{"compound": "β-Si3N4(0001) surface with 6.0 NH2/nm² and 6.0 NH/nm²", "system": "reaction N-TaCl4* + N2H4 → N-TaCl3(NHNH2)* + HCl (co-reactant's ligand exchange; following N-H* + TaCl5 → N-TaCl4* + HCl; the grafted Ta is bonded to one N of the surface; one surface proton has also moved), 1.50 nm² supercell", "method": "RPBE//r2SCAN+rVV10", "remark": "not checked against measurements", "E(pre-reaction complex) − E(surface) − E(gas-phase reactant) [eV]": -0.37, "ΔE from infinitely separated reactants to infinitely separated products for the best of the sites tested [eV]": 0.64}
{"compound": "SiO2 (amorphous, OH coverage 4.1 nm⁻²)", "system": "reaction O-H* + SiMe4 → O-SiMe3* + CH4 (first ligand exchange), 1.45 nm² supercell", "method": "rev-vdW-DF2//r2SCAN+rVV10", "remark": "not checked against measurements; one patch of a glass that a learned potential made; the reference surface relaxed to a lower form", "E(pre-reaction complex) − E(surface) − E(gas-phase reactant) [eV]": -0.59, "final-state energy with the by-product desorbed, referenced to the isolated reactants [eV]": -1.47, "ΔE from infinitely separated reactants to infinitely separated products for the best of the sites tested [eV]": -1.52, "energy change on going from infinitely separated reactants to surface-bound products, before any desorb [eV]": -1.70, "energy change on desorption of the product molecule (adsorbed → gas) [eV]": 0.23}
{"compound": "hydroxylated rutile SnO2(110), with 4.7 terminal OH and 4.7 bridging OH per nm²", "system": "reaction OH* + MeOH → OMe* + H2O (surface group's replacement), 1.29 nm² cell", "method": "ωB97M-V//r2SCAN+rVV10", "remark": "not checked against measurements; sensitive to the slab's thickness", "adsorption energy before reaction, E(adsorbed) − E(separated) [eV]": -0.61, "energy change on going from the separated reactants to the separated products [eV]": 0.00}
{"compound": "hydroxylated α-Al2O3(0001) (15.3 bridging OH nm⁻²)", "system": "reaction O-SiH2(NHtBu)* + H2O → O-SiH2(OH)* + tBuNH2 (co-reactant's ligand exchange; following O-H* + SiH2(NHtBu)2 → O-SiH2(NHtBu)* + tBuNH2; the grafted Si is bonded to one O of the surface), 1.37 nm² supercell", "method": "r2SCAN+rVV10", "remark": "not checked against measurements", "E(pre-reaction complex) − E(surface) − E(gas-phase reactant) [eV]": -0.66, "final-state energy with the by-product desorbed, referenced to the isolated reactants [eV]": -0.29, "ΔE from infinitely separated reactants to infinitely separated products for the best of the sites tested [eV]": -0.43, "energy change on going from infinitely separated reactants to surface-bound products, before any desorb [eV]": -1.00, "energy change on desorption of the product molecule (adsorbed → gas) [eV]": 0.70}
{"compound": "Ge(100)-(2×1), with one OH and one H on each dimer, and every OH on the same side of the row", "system": "reaction O-H* + AlMe3 → O-AlMe2* + CH4 (first ligand exchange), 1.28 nm² cell", "method": "HSE06-D3(BJ)//r2SCAN+rVV10", "remark": "not checked against measurements", "adsorption energy before reaction, E(adsorbed) − E(separated) [eV]": -1.50, "energy change on going from the separated reactants to the separated products [eV]": -2.44, "E_rxn at the most stable site found (separated products vs. separated reactants) [eV]": -2.54, "reaction energy excluding product desorption (separated reactants to adsorbed products) [eV]": -2.65, "energy needed to release the adsorbed product into the gas phase [eV]": 0.21}
{"compound": "(10-10) surface of fluorinated wurtzite-type ZnO, 11.9 F atoms/nm²", "system": "ligand transfer F* + BFCl2 → Cl* + BF2Cl, which hands Cl to a top Zn atom (originally bonded to 4 F and 1 O), 1.34 nm² surface cell", "method": "HSE06-D3(BJ)//r2SCAN+rVV10", "remark": "not checked against measurements; the surface is metastable, as it has a lower form", "E_ads of the reactant prior to reaction (more negative = stronger binding) [eV]": -1.09, "energy change of reaction, separated reactants to products after desorption [eV]": -1.23, "E(adsorbed products) − E(separated reactants) [eV]": -2.14, "energy of the desorbed gaseous product relative to its adsorbed state [eV]": 0.91}
{"compound": "Si(100)-2×1 with both atoms of every dimer capped by a single H", "system": "reaction Si-H* + CoCp(CO)2 → Si-Co(CO)2* + CpH (ligand exchange on a hydrogen-ended surface), 1.18 nm² surface cell", "method": "RPBE//r2SCAN+rVV10", "remark": "not checked against measurements", "adsorption energy before reaction, E(adsorbed) − E(separated) [eV]": 0.34, "energy change on going from the separated reactants to the separated products [eV]": 0.63, "reaction energy excluding product desorption (separated reactants to adsorbed products) [eV]": 0.49, "energy needed to release the adsorbed product into the gas phase [eV]": 0.15}
{"compound": "Si0.5Ge0.5(100)-(2×1), with one Cl on each dimer atom", "system": "etch step H(g) → H (on the site's neighbour Si), with none of the surface's bonds parted (the first reaction of H• near the Si-Si back bond of (*Si)2SiCl2; once the site has reacted with 1 Cl2), near the site: one Si that starts bonded to Si at 2.33, Si at 2.35, Si at 2.35 and Ge at 2.41 Å, 1.22 nm² cell", "method": "rev-vdW-DF2//r2SCAN+rVV10", "remark": "not checked against measurements; includes the strain of a crowded layer; one random arrangement of the alloy", "E_ads = E(surface + reactant) − E(surface) − E(reactant) [eV]": -0.07, "energy of the product state with respect to the non-interacting reactants [eV]": -0.96}
{"compound": "clean monoclinic HfO2 (-111) surface", "system": "reaction ZnEt2 → ZnEt* + Et* (dissociative adsorption), 1.31 nm² supercell", "method": "HSE06-D3(BJ)//r2SCAN+rVV10", "remark": "not checked against measurements", "E(pre-reaction complex) − E(surface) − E(gas-phase reactant) [eV]": -1.67, "ΔE from reactants at infinite separation to product [eV]": -1.15, "energy of reaction from the separated reactants to the product, minimized over the sites tried [eV]": -1.34}
{"compound": "H-terminated diamond(100)-(2×1), one H per dimer atom", "system": "etch step (*C)2(*CH)CH + HCl(g) → (*C)2CHCl + *CH2 (HCl breaking the C-C dimer bond), 1.01 nm² surface cell", "method": "rev-vdW-DF2//r2SCAN+rVV10", "remark": "not checked against measurements", "E_ads = E(surface + reactant) − E(surface) − E(reactant) [eV]": -0.14, "energy of the product state with respect to the non-interacting reactants [eV]": 1.46}
{"compound": "bare GaN(10-10) slab with one Mg replacing the nearest like top-layer atom that is not bonded to the active site", "system": "reaction NH3(g) → NH2* + H* (dissociative adsorption; NH2 goes to the Ga atom and H to the N atom) at two bonded surface atoms (bare Ga and bare N), 1.32 nm² surface cell", "method": "RPBE//r2SCAN+rVV10", "remark": "not checked against measurements; the adsorbed state is at another site", "adsorption energy before reaction, E(adsorbed) − E(separated) [eV]": -0.99}
{"compound": "F-terminated m-ZrO2(-111) (18.0 F nm⁻²)", "system": "ligand transfer F* + BCl3 → Cl* + BFCl2, which hands Cl to a top Zr atom (originally bonded to 5 F and 3 O; already with 1 Cl in place of as many F), 1.33 nm² surface cell", "method": "RPBE//r2SCAN+rVV10", "remark": "not checked against measurements; the starting surface has a lower form; the surface is metastable, as it has a lower form", "E_ads of the reactant prior to reaction (more negative = stronger binding) [eV]": 0.31, "ΔEr between separated reactants and separated products, surface in its lowest-lying structure found [eV]": 0.23}
{"compound": "H-covered AlN(0001)", "system": "reaction InCH3(g) + H* → InH(CH3)* (insertion in a surface bond) at a surface Al atom, H on three top atoms in four, 1.00 nm² cell", "method": "RPBE//r2SCAN+rVV10", "remark": "not checked against measurements", "adsorption energy before reaction, E(adsorbed) − E(separated) [eV]": -1.86}
{"compound": "(010)-oriented β-Ga2O3 with a hydroxylated surface, 5.8 terminal and 5.8 bridge-bonded OH per nm²", "system": "reaction O-GaEt2* + N2O → O-GaEt(OEt)* + N2 (oxidant's insertion; following O-H* + GaEt3 → O-GaEt2* + C2H6; the grafted Ga is bonded to one O and one OH of the surface), 1.37 nm² surface cell", "method": "r2SCAN+rVV10", "remark": "not checked against measurements", "adsorption energy before reaction, E(adsorbed) − E(separated) [eV]": -0.42, "energy change on going from the separated reactants to the separated products [eV]": -3.21, "E_rxn at the most stable site found (separated products vs. separated reactants) [eV]": -3.73, "reaction energy excluding product desorption (separated reactants to adsorbed products) [eV]": -3.42, "energy needed to release the adsorbed product into the gas phase [eV]": 0.22}
{"compound": "ScF3(100) at its fivefold site", "system": "ligand transfer F* + BCl3 → Cl* + BFCl2, which hands Cl to a top Sc atom (originally bonded to 5 F; already with 2 Cl in place of as many F), 1.62 nm² cell", "method": "r2SCAN+rVV10", "remark": "not checked against measurements", "E_ads of the reactant prior to reaction (more negative = stronger binding) [eV]": -1.32}
{"compound": "amorphous InGaZnO4 with 6.9 OH per nm²", "system": "reaction O-H* + SnCl4 → O-SnCl3* + HCl (first ligand exchange), 1.16 nm² cell", "method": "HSE06-D3(BJ)//r2SCAN+rVV10", "remark": "not checked against measurements; one patch of a glass that a learned potential made", "E(pre-reaction complex) − E(surface) − E(gas-phase reactant) [eV]": -2.07}
{"compound": "clean InAs(111)B-2×2", "system": "reaction Zn(CH3)2(g) → ZnCH3* + CH3* (dissociative adsorption) at two atoms of one trimer (bare As and bare As), 1.92 nm² cell", "method": "RPBE//r2SCAN+rVV10", "remark": "not checked against measurements", "adsorption energy before reaction, E(adsorbed) − E(separated) [eV]": 0.41}
{"compound": "bare GaAs(111)A(2×2) slab", "system": "reaction AsH2C(CH3)3(g) → AsHC(CH3)3* + H* (dissociative adsorption; AsHC(CH3)3 goes to the Ga atom and H to the As atom) at two bonded surface atoms (bare Ga and bare As), 1.66 nm² surface cell", "method": "HSE06-D3(BJ)//r2SCAN+rVV10", "remark": "not checked against measurements", "adsorption energy before reaction, E(adsorbed) − E(separated) [eV]": -0.96, "overall reaction energy, from the separated reactants to the product [eV]": -0.79}
{"compound": "amorphous GaF3", "system": "ligand transfer F* + Si(CH3)4 → CH3* + SiF(CH3)3, which hands CH3 to a top Ga atom (originally bonded to 5 F), 1.39 nm² cell", "method": "RPBE//r2SCAN+rVV10", "remark": "not checked against measurements; one site of one small amorphous model", "E_ads of the reactant prior to reaction (more negative = stronger binding) [eV]": 0.26, "E(adsorbed products) − E(separated reactants) [eV]": 0.36, "ΔEr between separated reactants and separated products, surface in its lowest-lying structure found [eV]": -1.27}
{"compound": "(-111) face of β-ZrF4", "system": "ligand transfer F* + TiCl4 → Cl* + TiFCl3, which hands Cl to a top Zr atom (originally bonded to 6 F), 1.80 nm² surface cell", "method": "RPBE//r2SCAN+rVV10", "remark": "not checked against measurements", "E_ads of the reactant prior to reaction (more negative = stronger binding) [eV]": 0.51, "energy change of reaction, separated reactants to products after desorption [eV]": 0.10, "E(adsorbed products) − E(separated reactants) [eV]": 1.06, "energy of the desorbed gaseous product relative to its adsorbed state [eV]": -0.96}
{"compound": "Ge(001)-(2×1):H surface, apart from the reacting sites", "system": "reaction NH3(g) → NH2* + H* (dissociative adsorption; NH2 goes to the Ge atom and H to the Sn atom) at the two atoms of one dimer (bare Ge and bare Sn), 2.56 nm² surface cell", "method": "HSE06-D3(BJ)//r2SCAN+rVV10", "remark": "not checked against measurements", "adsorption energy before reaction, E(adsorbed) − E(separated) [eV]": -1.13, "overall reaction energy, from the separated reactants to the product [eV]": -0.70}